Computed values

formula	system	theory	remark	¹⁷O NMR quadrupolar coupling parameter C_Q [MHz]
amorphous In-Ga-Zn-O (In:Ga:Zn = 5:1:6)	O atom (bonded to 1 In and 3 Zn at 1.88 to 2.26 Å), defect-free, melt-quenched sample 1	r2SCAN with semicore states	such values missed their lab check; a learned potential made the glass	-2.28
melt-quenched amorphous InGaZnO4 (quench rate 3 K/ps)	O atom (bonded to 1 Ga and 3 Zn; 2.58 Å from the defect) at interstitial H (charge -1; as H on metal; nearest metals Zn at 1.8 Å, In at 2.0 Å, In at 2.4 Å, Ga at 2.7 Å and Ga at 2.7 Å)	LAK on r2SCAN geometries	such values missed their lab check; a learned potential made the glass; usually not the lowest form at this charge	1.75